First-principles data

Crystal & Symmetry & System & experiment & Method & Remark & Result \\
\hline
hcp magnesium & - & - & - & DFT-r2SCAN & - & density of states within about 0.2 eV of the Fermi level 0.364 states/eV per atom; Drude plasma energy (mean over directions) 7.334 eV; Drude plasma energy (in the basal plane) 7.157 eV; Drude plasma energy (along c) 7.675 eV; resistivity times mean free path, ρλ (mean over directions) 10.66 10⁻¹⁶ Ω m²; resistivity times mean free path, ρλ (in the basal plane) 11.09 10⁻¹⁶ Ω m² \\
AlVC2 & R-3m & - & - & PET-OMat-S (machine-learned potential) & - & bulk modulus 231 GPa \\
CsCl-type RhIn & Pm-3m & - & - & DFT-r2SCAN & without LO-TO splitting & highest zone-center phonon frequency 175 cm-1 \\
ordered Na1.5Li0.5Te & Pn-3m & - & - & DFT-PBEsol & - & hole mass (harmonic mean over directions) 0.591 m_e; shear modulus (Hill average) 10.37 GPa; Young's modulus (Hill average) 26.82 GPa; highest zone-centre vibration of the computed cell 247.2 cm⁻¹; energy of mixing from Li2Te and Na2Te in the Fm-3m structure 37.17 meV/atom; Poisson's ratio (Hill average) 0.293 \\
ordered AlP0.5Sb0.5 & R-3m & - & - & DFT-r2SCAN & - & resistivity times mean free path, ρλ (in the basal plane) 10.92 10⁻¹⁶ Ω m²; resistivity times mean free path, ρλ (along c) 16.24 10⁻¹⁶ Ω m² \\
Nb3W & Fm-3m & - & - & DFT-PBE & - & density of states within about 0.4 eV of the Fermi level 0.987 states/eV per atom \\
ringwoodite (magnesium orthosilicate) & - & +0.8% biaxial strain in the (001) plane & - & rigid-ion Morse (force field) & - & energy relative to the unstrained cell 1.195 meV/atom; mean in-plane stress, positive in tension 2.432 GPa \\
Nb2B & P-3m1 & on the lattice of Nb2C & - & DFT-PBE & - & computed band gap 0.00 eV \\
zinc-blende AlAs & F-43m & +1% uniaxial strain along [001], other dimensions held & - & PET-MAD-S 1.6 (machine-learned potential) & - & energy relative to the unstrained cell 0.778 meV/atom; uniaxial stress, positive in tension 1.059 GPa \\
rocksalt lanthanum monoselenide & - & +1% biaxial strain in the (001) plane & - & PET-OMat-S (machine-learned potential) & - & energy relative to the unstrained cell 3.115 meV/atom; mean in-plane stress, positive in tension 1.699 GPa \\
α-magnesium hydride & P4_2/mnm & -0.5% uniaxial strain along [110] & - & GW (G0W0@PBE) & - & computed band gap 5.62 eV \\
Ti2Ga & P63/mmc & -3% biaxial strain in the (0001) plane & unstrained Ti2Ga (B8_2 (Ni2In type), P63/mmc): a = 4.514 Å & DFT-PBEsol & - & lattice constant a 4.341 Å; lattice constant c 5.480 Å; density 6.145 g/cm³; mean distance to the nearest neighbour 2.584 Å; shortest distance from Ti to its first shell of neighbours 2.506 Å; longest distance from Ti to its first shell of neighbours 2.856 Å \\